First-principles data

When Ga2RhMn [P4/mmm, No. 123] is calculated with DFT-r2SCAN, the Re(ε) at 633 nm is -0.17 and the imaginary dielectric function ε2(633 nm) is 15.
When Pt6ZnAl [P4/mmm] is calculated with DFT-r2SCAN, the Re(ε) at 633 nm is 5.6 and the imaginary dielectric function ε2(633 nm) is 28.
When Al2MnCa2Si3O13 [P21/m, No. 11] is calculated with r2SCAN+U, the electric field gradient Vzz at Mn is 7.73 ×10²¹ V/m², the Mn quadrupolar asymmetry parameter ηQ is 0.49, the unsigned quadrupole coupling constant (QCC) of Mn is 61.6 MHz and the highest Mn NQR frequency is 17.7 MHz.
When the 99Ru Mössbauer spectrum of RuAg2BaF8 [P2/m, No. 10] is calculated with DFT-r2SCAN, the δ(Ru) relative to metallic Ru is -0.38 mm/s, the e²qQ for Ru is 1.46 mm/s, the electric field gradient Vzz at Ru is 18.8 ×10²¹ V/m² and the Ru quadrupolar asymmetry parameter ηQ is 0.41.
We ran DFT-r2SCAN on TcBa2O4 [I4/mmm, No. 139] and found that its volume per atom is 16 A^3/atom.
When NiPt2O2(AsO4) [C2/c] is calculated with r2SCAN+U, the K/μ is 2.07, the P-wave velocity VP is 5.49 km/s, the transverse acoustic velocity is 2.98 km/s, the average elastic wave velocity vm is 3.32 km/s, the Debye temperature is 439 K and the κph,min is 1.3 W/(m·K).
We ran DFT-r2SCAN on SnIr2Y2 [Immm, No. 71] and found that its electronic DOS at the Fermi energy is 0.58 per eV per atom.
We ran DFT-r2SCAN on Sr2HfTiO6 [Fm-3m] and found that its E_form is -3.5 eV atom⁻¹.
When AuBa2As [Fm-3m, No. 225] is calculated with r2SCAN+rVV10, the bulk modulus K is 42 GPa.
When TiZrPb2O6 [Pm, No. 6] is calculated with DFT-r2SCAN, the occupation n_3d per Ti atom is 2.0, the centre of gravity of the occupied Ti 3d states with respect to the top of the valence band is -3.32 eV, the occupation n_2p per O atom is 4.9 and the centre of gravity of the occupied O 2p states with respect to the top of the valence band is -2.50 eV.
We ran r2SCAN+rVV10 on CdCaBaSb2 [Cmc21, No. 36] and found that its occupation n_5p per Sb atom is 4.8 and its centre of gravity of the occupied Sb 5p states with respect to the top of the valence band is -1.88 eV.
When Sn4Ir4La3 [I-43m, No. 217] is calculated with DFT-r2SCAN, the μ_La is 0.13 μ_B and the μ_Ir is 0.06 μ_B.
We ran DFT-r2SCAN on Y2Ni12P7 [P-3] and found that its Re(ε) at 633 nm is -1.0 and its imaginary dielectric function ε2(633 nm) is 15.
We ran DFT-r2SCAN on Zn11AuLa [C2/m, No. 12] (remark: metallic, and in good metals electrons carry most of the heat) and found that its K/μ is 1.84, its P-wave velocity VP is 4.37 km/s, its transverse acoustic velocity is 2.46 km/s, its average elastic wave velocity vm is 2.73 km/s, its Debye temperature is 322 K and its κph,min is 0.81 W/(m·K).
We ran DFT-r2SCAN on Nb5Sb [Cmmm, No. 65] and found that its volume-normalised absorption cross-section of a small spherical particle in water over 400–700 nm is 11 μm²/μm³ and its volume-normalised absorption cross-section of a small spherical particle in water over 700–1350 nm is 3.5 μm²/μm³.
We ran DFT-r2SCAN on LaHfPd4Al2 [P-6m2] and found that its bare intraband plasma frequency ħω_p is 4.25 eV, its minimum unscreened plasma energy over polarizations is 2.50 eV, its lowest bulk plasmon energy is 12.81 eV, its plasmonic quality factor −ε1/ε2 at 633 nm is 0.11, its solar-weighted absorptance of an optically thick sample is 42 % and its luminous transmittance of a 10 nm thick film is 44 %.
We ran r2SCAN+rVV10 on BaBiSb [P21/m] and found that its electronic DOS at the Fermi energy is 0.12 per eV per atom.
We ran DFT-r2SCAN on Pd5Te6 [C2/m, No. 12] and found that its electronic DOS at the Fermi energy is 0.62 per eV per atom.
In the lab, CeVO3 (perovskite, Pnma) shows a density of 6.69 g/cm³ (from unit-cell volume). We ran r2SCAN+U on CeVO3 [P21/c] and found that its modulus of rigidity is 85.9 GPa, its modulus of elasticity in tension is 222 GPa, its Poisson's ratio ν is 0.30, its theoretical density is 6.60 g/cm3, its hydrostatic bulk modulus is 180 GPa and its elastic anisotropy index Aᵁ is 0.18.
When Rh6CaSiAs3 [P-6m2, No. 187] is calculated with DFT-r2SCAN, the theoretical electronic band gap is 0.0 eV.
When Tl2MnV2Se6 [C2/m] is calculated with DFT-HSE06, the theoretical electronic band gap is 0.0 eV.
We ran DFT-r2SCAN on CaRh4As3 [P4/mmm] and found that its mean net atomic charge of Ca from Bader analysis is 1.43 e, its mean net atomic charge of Rh from Bader analysis is -0.25 e and its mean net atomic charge of As from Bader analysis is -0.15 e.
When Ca2Rh4ZnAs3 [P-4m2] is calculated with DFT-r2SCAN, the volume per atom is 18 A^3/atom.
We ran DFT-r2SCAN on CsSO3F [P21/c] and found that its density of states effective mass for electrons is 0.53 m_e, its effective DOS Nc (T = 300 K) is 9.6e+18 cm⁻³, its spacing of the two lowest CBs is 1.32 eV, its effective hole mass is 47 m_e, its hole DOS effective mass is 29 m_e and its valence band effective density of states Nv at room temperature is 3.9e+21 cm⁻³.
We ran DFT-r2SCAN on Ta2Se [C2/m, No. 12] and found that its plasma energy is 2.70 eV, its r.m.s. Fermi speed is 3.25 ×10⁵ m/s, its ρλ is 23.7 ×10⁻¹⁶ Ω m², its minimum plasma frequency is 2.33 eV, its maximum plasma energy ħω_p is 3.10 eV and its ρλ product along the best axis is 19.1 ×10⁻¹⁶ Ω m².
When TaSrRbS4 [P21/m, No. 11] is calculated with r2SCAN+rVV10, the unsigned quadrupole coupling constant (QCC) of Sr is 29.4 MHz, the highest Sr NQR frequency is 4.81 MHz, the electric field gradient Vzz at Ta is -10.3 ×10²¹ V/m², the Ta quadrupolar asymmetry parameter ηQ is 0.60, the unsigned quadrupole coupling constant (QCC) of Ta is 786 MHz and the highest Ta NQR frequency is 162 MHz.
We ran DFT-r2SCAN on the 121Sb Mössbauer spectrum of Mg4Ir7Sb6 [Im-3m] and found that its isomer shift (IS) at the Sb site relative to InSb is 2.43 mm/s, its e²qQ for Sb is 0.96 mm/s, its electric field gradient Vzz at Sb is -2.20 ×10²¹ V/m² and its Sb quadrupolar asymmetry parameter ηQ is 0.00.
When Cu3EuBa2O7 [Pmmm, No. 47] is calculated with DFT-r2SCAN, the modulus of rigidity is 63.9 GPa, the modulus of elasticity in tension is 164 GPa, the Poisson's ratio ν is 0.28, the theoretical density is 6.95 g/cm3, the hydrostatic bulk modulus is 120 GPa and the elastic anisotropy index Aᵁ is 0.39.
We ran DFT-r2SCAN on Pt2TlS3 [P-3m1, No. 164] and found that its density of states effective mass for electrons is 1.7 m_e, its effective DOS Nc (T = 300 K) is 5.7e+19 cm⁻³, its spacing of the two lowest CBs is 0.37 eV, its effective hole mass is 0.66 m_e, its hole DOS effective mass is 1.8 m_e and its valence band effective density of states Nv at room temperature is 6.2e+19 cm⁻³.
We ran r2SCAN+U on V2O3F [Imma, No. 74] and found that its mh* along b is 2.5 m_e, its effective mass of holes in the a direction is 2.8 m_e and its effective mass of holes in the c direction is 2.9 m_e.
We ran r2SCAN+U on NpCd3O6 [R-3, No. 148] and found that its mean net atomic charge of Cd from Bader analysis is 1.36 e, its mean net atomic charge of Np from Bader analysis is 2.81 e and its mean net atomic charge of O from Bader analysis is -1.15 e.
When Mg23Ba6 [Fm-3m, No. 225] is calculated with DFT-r2SCAN, the mean atoms-in-molecules (AIM) basin volume for Ba is 35.5 Å3 and the mean atoms-in-molecules (AIM) basin volume for Mg is 27.8 Å3.